According to GGA-PBE, WCrO4 (Immm) (sheared by +3% between the [001] and [010] axes) has a density of states within about 0.4 eV of the Fermi level of 0.193 states/eV per atom, a largest spin moment on one atom of 2.674 μB, an energy relative to the unstrained cell of 22.44 meV/atom and a shear stress of 3.083 GPa.
According to GGA-PBE, Ti4Nb3Al9 (P4/mmm) (-2% biaxial strain in the (001) plane) has a density of states within about 0.4 eV of the Fermi level of 0.624 states/eV per atom.